Formula; Space group; Case; Method; Remark; Result
orthorhombic HfZrCuSi₄(001) surface; Cmcm, #63; slab thickness = 7.3 Å; HSE06; -; calculated Eg 0.00 eV
orthorhombic AuInTe₂; Pccm, #49; -; r2SCAN+rVV10; -; volume per atom 32.3 A^3/atom
tetragonal Zr₃TiCu₂Au₆; I4mm, #107; -; r²SCAN; -; "density of states within about 0.4 eV of the Fermi energy 0.415 states/eV per atom; spin polarisation near the Fermi level 22.81 %; maximum site-projected spin moment 0.841 μ_B; excess enthalpy over a mechanical mixture of P4mm Zr₂CuAu₃ and P4mm Ti₂CuAu₃ -3.508 meV per atom"
rhombohedral MgAgCl₃(112̄0) surface; R3̄, #148; slab thickness = 9.7 Å; PET-MAD-S 1.6 (machine-learned potential); -; γ_surf 0.24 J/m²
Au4CuGa2; Pbam; neutral Au vacancy (13-fold site), 28-atom cell; r2SCAN+D3(BJ)-ATM; -; density of states within about 0.4 eV of the Fermi energy 0.300 states/eV per atom
PdSe2; Pa-3; -; rVV10+SOC; -; density of states within about 0.4 eV of the Fermi energy 0.602 states/eV per atom
trigonal In₅Al₃P₅As₃; P3m1, #156; Te(As) center (site 1 of 3), 1 of 9 replaced; PET-MAD-S 1.6+D3(BJ) (machine-learned potential); -; ΔE_sub 0.18 eV
MgZn5S5Se; P3m1; neutral Se vacancy, 48-atom cell; HSE06; -; "mean outward relaxation of the nearest neighbours around the defect -0.234 Å; largest atomic shift in the host crystal 0.423 Å"
ZnAl₂O₄ spinel; Fd3̄m, #227; Ru(Zn) center, 1 of 4 replaced; SevenNet-l3i5 (machine-learned potential); -; ΔE_sub 5.24 eV
orthorhombic LaIrIn₂(010) surface; Cmcm, #63; slab thickness = 10.2 Å; PBEsol; -; γ_surf 0.96 J/m²
rhombohedral PtPdNi₂; R3̄m, #166; -; PBEsol; -; "cell parameter a 2.649 Å; c 50.86 Å"
tetragonal IrPdZnSn(100) surface; I4̄m2, #119; slab thickness = 10.3 Å; r²SCAN; -; "average nearest-neighbor distance ⟨dNN⟩ 2.650 Å; vertical distance between the film's topmost and bottommost nuclei 8.886 Å; shortest interatomic distance d_min 2.554 Å"
orthorhombic Ca₂Cu₃O₅; Cmmm, #65; Y(Ca) center, 1 of 8 replaced; PET-OMat-S (machine-learned potential); -; ΔE_sub -1.91 eV
monoclinic ZrSn₃Se₈; P2/m, #10; -; r2SCAN+D3(BJ); -; "cell parameter a 6.244 Å; unit cell dimension b 7.646 Å; c 6.629 Å; density ρ 5.662 g/cm3; average nearest-neighbor distance ⟨dNN⟩ 2.704 Å; β (conventional cell) 90.36 degrees"
Y3MnAl3SiGe; P-6; -; MACE-MPA-0 (machine-learned potential); -; "polycrystalline shear modulus in the Voigt-Reuss-Hill approximation 56.08 GPa; Young's modulus (Voigt–Reuss–Hill average) 135.8 GPa; highest zone-center phonon frequency of the computed cell 276.9 1/cm; excess enthalpy over a mechanical mixture of P6̄2m Y₃MnAl₃Si₂ and P6̄2m Y₃MnAl₃Ge₂ 1.943 meV per atom; isotropic Poisson ratio (VRH) 0.211; isotropic aggregate VP 5.680 km s⁻¹"
Mg2Pt3Pd8; P-1; (010) surface, 11.8 Å film; HSE06; -; calculated Eg 0.00 eV
monoclinic Sc₆O₃N₂; C2/m, #12; -; PBEsol; -; "density of states within about 0.4 eV of the Fermi energy 0.350 states/eV per atom; polycrystalline shear modulus in the Voigt-Reuss-Hill approximation 113.8 GPa; Young's modulus (Voigt–Reuss–Hill average) 278.6 GPa; highest zone-center phonon frequency of the computed cell 544.9 1/cm; excess enthalpy over a mechanical mixture of C2/m Sc₆N₅ and C2/m Sc₆O₅ -66.54 meV per atom; isotropic Poisson ratio (VRH) 0.224"
orthorhombic TiSnS₄(110) surface; Imma, #74; slab thickness = 7.5 Å; HSE06; -; calculated smallest direct gap 1.445 eV
rhombohedral HfSnPtSe₆; R3, #146; -; r2SCAN+D3(BJ); -; formation energy -0.75 eV atom⁻¹
tetragonal ZrCo₄Ge₆(001) surface; I4̄2m, #121; slab thickness = 12.8 Å; r2SCAN+rVV10; -; density of states within about 0.2 eV of the Fermi energy 0.412 states/eV per atom
tetragonal RhNiSi₂; P4mm, #99; Co(Ni) center, 12.5% Co doping; r²SCAN; -; density of states within about 0.4 eV of the Fermi energy 0.419 states/eV per atom
tetragonal Fe₅Al₃B₂; P4/mbm, #127; -; r²SCAN; doubtful; "density of states within about 0.4 eV of the Fermi energy 0.547 states/eV per atom; spin polarisation near the Fermi level -43.60 %; elastic stiffness c11 156.8 GPa; elastic stiffness c12 190.3 GPa; elastic stiffness c13 126.1 GPa; elastic stiffness c33 235.5 GPa"
monoclinic TiSnSe₄; C2/m, #12; -; rVV10; -; volume per atom 25.0 A^3/atom
tetragonal Ca₂Ag; I4/mmm, #139; Li(Ag) center, 1 of 9 replaced; rMS-RPBEl; -; density of states within about 0.4 eV of the Fermi energy 0.827 states/eV per atom